| Crystal | Space group | Case | Functional | Remark | Result |
|---|---|---|---|---|---|
| vacancy-ordered double perovskite Rb2HfCl6 | Fm-3m | neutral Hf interstitial, 36-atom cell, from the pure elements | DFT (r2SCAN) | doubtful: it includes the strain energy of another functional's geometry | E_form 4.32 eV |
| Sr2Pd4CuSi3 | P-4m2 | gallium replacing silicon (Ga_Si) (4-fold site), site fraction 1/12 | DFT (r2SCAN) | - | lattice parameter a 4.302 Å; unit cell dimension c 10.02 Å; mean distance between the dopant and its 4 nearest neighbours 2.626 Å; atomic volume change ΔΩ/Ω_0 0.408 % |
| alpha-TiPt | - | (110) surface plane, 8.2 Å slab | DFT (r2SCAN) | - | average nearest-neighbor distance ⟨d_NN⟩ 2.550 Å; extent of the slab's atomic coordinates along the surface normal 6.908 Å; closest atom–atom distance 2.456 Å |
| Ag2HgSnS2Te2 | C2 | In substituting for Hg, 1 in 4 | WC | doubtful: it includes the strain energy of another functional's geometry | substitution energy E_sub -0.25 eV |
| TaNb2C2 | R-3m | - | DFT-PBEsol | - | bulk modulus 266 GPa |
| W4Se3Te5 | P3m1 | arsenic replacing tellurium (As_Te) (site 3 of 5), site fraction 1/15 | r²SCAN+rVV10 | - | substitution energy E_sub 0.53 eV |
| Sc2MoMn | P4mm | (110) surface, 4.3 Å film | hybrid DFT (HSE06) | - | theoretical bandgap 0.00 eV |
| Sc2ZnGa | - | (110) film, about 9 Å thick, with Au for the outermost Ga | hybrid DFT (HSE06) | - | density of states N(E) averaged over approximately E_F ± 0.2 eV 0.535 states/eV per atom |